Calculated properties

Compound  Space group  Method  Result
AgPdTe  F-43m  DFT-r2SCAN  R(450 nm) 38 %; R(550 nm) 24 %; R(633 nm) 14 %; R(650 nm) 19 %
MnNi12Sn3  P4/mmm  DFT-r2SCAN  NN Mn–Ni separation 2.50 angstrom; Ni–Ni nearest-neighbor distance 2.50 angstrom; NN Ni–Sn separation 2.59 angstrom
C18H14Te  C2/c  r2SCAN+rVV10  enthalpy of formation 0.15 eV per atom
SrCa2Au2  P4/mbm  DFT-r2SCAN  strontium electric field gradient (V_zz) 3.54 ×10²¹ V/m²; EFG asymmetry parameter η at the Sr site 0.00; magnitude of C_Q(Sr) 26.1 MHz; highest NQR transition frequency for Sr 4.35 MHz; calcium electric field gradient (V_zz) 1.88 ×10²¹ V/m²; EFG asymmetry parameter η at the Ca site 0.39
La2MgAu3Ga4  P-4m2  DFT-r2SCAN  compression modulus 90 GPa
LiH2SI  Pmma  r2SCAN+rVV10  convex hull distance ΔE_hull 7 meV per atom; cohesive energy of the solid 2.81 eV per atom; mass density 2.86 g/cm3; formation energy per atom including spin-orbit coupling -0.639 eV per atom
GdYAg2O4  P-3m1  DFT-r2SCAN  4d orbital population per Y atom (occupied states) 1.2; barycentre of the filled part of the Y 4d band referenced to the valence band edge E_v -2.76 eV; 2p orbital population per O atom (occupied states) 5.0; barycentre of the filled part of the O 2p band referenced to the valence band edge E_v -2.37 eV
PaSe2S  P2_1/m  r2SCAN+rVV10  plasma frequency 2.75 eV; r.m.s. Fermi speed 3.69 ×10⁵ m/s; product of resistivity and mean free path 34.0 ×10⁻¹⁶ Ω m²; ħω_p,min 0.18 eV; largest intraband plasma frequency 4.64 eV; ρλ along the most favorable axis 13.8 ×10⁻¹⁶ Ω m²
Ca2NiRuSn4  Amm2  DFT-r2SCAN  interband ε_2 averaged over 800–2500 nm 30
Rb2HfSe3  Cmcm  r2SCAN+rVV10 shifted to the HSE06 gap  theoretical absorption edge offset above E_g 0.02 eV; lowest photon energy with direct absorption coefficient α_dir ≥ 10 μm⁻¹ 2.47 eV; direct absorption coefficient at 589 nm 0.00 per μm; ideal solar conversion efficiency of a 0.5 micron thick PV cell without phonon-assisted absorption 16.1 %
Zr2IrPt  Pmc2_1  DFT-r2SCAN  Zr 4d partial density of states at the Fermi level per eV per Zr atom 1.01; Ir 5d partial density of states at the Fermi level per eV per Ir atom 0.30; Pt 5d partial density of states at the Fermi level per eV per Pt atom 0.16
Na2Mn3Cl8  R-3m  r2SCAN+U  elastic tensor component C11 49.2 GPa; elastic tensor component C12 19.5 GPa; elastic tensor component C13 15.0 GPa; elastic tensor component C33 46.1 GPa; elastic tensor component C44 6.5 GPa; elastic tensor component C14 -2.3 GPa
Ag4SF2  P2_1/m  DFT-r2SCAN  4d orbital population per Ag atom (occupied states) 9.8; occupied Ag 4d band center relative to the Fermi level -3.22 eV; 3p orbital population per S atom (occupied states) 4.9; occupied S 3p band center relative to the Fermi level -3.25 eV; 2p orbital population per F atom (occupied states) 5.7; occupied F 2p band center relative to the Fermi level -4.55 eV
Y2Mo4Al3C3 i-MAX phase  -  DFT-r2SCAN  DOS at the Fermi level 0.57 per eV per atom
Y4C2Se  R-3m  r2SCAN+rVV10  ⟨V_Bader⟩(Y) 19.8 Å³; ⟨V_Bader⟩(C) 21.8 Å³; ⟨V_Bader⟩(Se) 28.6 Å³
CaPdZnGe2  I-4m2  DFT-r2SCAN  plasma frequency 5.10 eV; r.m.s. Fermi speed 8.13 ×10⁵ m/s; product of resistivity and mean free path 15.8 ×10⁻¹⁶ Ω m²; ħω_p,min 4.99 eV; largest intraband plasma frequency 5.31 eV; ρλ along the most favorable axis 14.0 ×10⁻¹⁶ Ω m²